Computed values

Calculations on interstitial O near the interface of SiO2 on the polar faces of Al0.25Ga0.75N (0.4 Å into the amorphous SiO2 from interface 2, the N face, (000-1), of Al0.25Ga0.75N against SiO2, bonded to 1 N + 1 Si at charge +1, bonded to 1 Al + 1 Ga + 1 Si at charge -2) with HISS (remark: one site in one model; a metastable level in HSE06; not converged with the cell's size; the same calculation in HSE06 missed its lab check) yield a -1/-2 trap level above the Al0.25Ga0.75N valence band edge of 3.03 eV.